Calculated properties

Calculations on FeB-type MnB (+1.5% biaxial strain parallel to (010)) with PBEsol+SOC yield a density of states within about 0.2 eV of the Fermi level of 0.546 states/eV per atom, a largest spin moment on one atom of 1.978 μB and a largest orbital moment on one atom, in size of 0.017 μB.

Calculations on Al3NAs2 (P-3m1) with OFR2 yield a density of states within about 0.2 eV of the Fermi level of 0.256 states/eV per atom.

Calculations on Y2Mn3RuSi4 (P-4m2, tetragonal) with PBEsol+SOC yield a density of states within about 0.2 eV of the Fermi level of 0.424 states/eV per atom, a largest spin moment on one atom of 2.388 μB and a largest orbital moment on one atom, in size of 0.041 μB.

With GAM, we obtain for ScGe2 (Cmcm) (remark: doubtful: it relaxed to a cell whose proportions differ from the given one's by over 8%) a density of states within about 0.2 eV of the Fermi level of 0.431 states/eV per atom.

Calculations on TaCoNiTi (F-43m, cubic) with DFT (r2SCAN) yield a density of states within about 0.2 eV of the Fermi level of 0.838 states/eV per atom, a mean Fermi velocity of 2.070 10⁵ m/s, a spin polarisation near the Fermi level of -16.89 %, a Young's modulus (Hill average) of 200.4 GPa, a largest spin moment on one atom of 1.678 μB and a Poisson's ratio (Hill average) of 0.320.

Calculations on Sc4Ag2CuAl (R-3m, rhombohedral) with hybrid DFT (HSE06) yield a density of states within about 0.2 eV of the Fermi level of 0.577 states/eV per atom, a shear modulus (Hill average) of 39.74 GPa, a Young's modulus (Hill average) of 103.1 GPa, an elastic constant C11 of 148.4 GPa, an elastic constant C12 of 63.17 GPa and an elastic constant C13 of 43.62 GPa.

Calculations on LuNiSi (I4_1md, tetragonal) (in the CeNiSi lattice) with HISS yield a density of states within about 0.2 eV of the Fermi level of 0.426 states/eV per atom.

With hybrid DFT (HSE06), we obtain for Ti4VIn3 (I4/mmm, tetragonal) (under uniaxial strain of +3% in the [100] direction) a density of states within about 0.2 eV of the Fermi level of 0.313 states/eV per atom, an energy relative to the unstrained cell of 5.001 meV/atom and a uniaxial stress, positive in tension of 3.252 GPa.

With DFT (PBEsol), we obtain for Ru3ZnSi2 (P4/mmm, tetragonal) a density of states within about 0.2 eV of the Fermi level of 0.631 states/eV per atom.

With DFT (r2SCAN), we obtain for Hf4B3C (Pm-3m, cubic) a density of states within about 0.2 eV of the Fermi level of 0.448 states/eV per atom.

Calculations on In3GaNAs3 (R3m, rhombohedral) with DFT (r2SCAN) yield a density of states within about 0.2 eV of the Fermi level of 0.110 states/eV per atom.

With DFT-LDA, we obtain for LaFeSi (P4/nmm, tetragonal) a density of states within about 0.2 eV of the Fermi level of 0.907 states/eV per atom.

With AM05, we obtain for rock-salt CdTe (Fm-3m) (-0.75% biaxial strain in the (110) plane) a density of states within about 0.2 eV of the Fermi level of 0.471 states/eV per atom, a mean Fermi velocity of 5.963 10⁵ m/s, an energy relative to the unstrained cell of 0.796 meV/atom and a mean in-plane stress, positive in tension of -0.621 GPa.

With r2SCAN+rVV10, we obtain for VMoPd8 (P4/m, tetragonal) a density of states within about 0.2 eV of the Fermi level of 0.818 states/eV per atom.

With DFT (PBEsol), we obtain for PdAuSb2 (P-3m1) (at 2 GPa) a density of states within about 0.2 eV of the Fermi level of 0.411 states/eV per atom, a mean Fermi velocity of 7.667 10⁵ m/s, a shear modulus (Hill average) of 22.05 GPa, a Young's modulus (Hill average) of 62.28 GPa, an elastic constant C11 of 143.3 GPa and an elastic constant C12 of 119.8 GPa.

With BEEF-vdW, we obtain for Hf2CoMg (F-43m, cubic) a density of states within about 0.2 eV of the Fermi level of 0.935 states/eV per atom, a mean Fermi velocity of 1.741 10⁵ m/s, a spin polarisation near the Fermi level of 48.55 %, an elastic constant C11 of 80.84 GPa, an elastic constant C12 of 98.73 GPa and an elastic constant C44 of 0.12 GPa.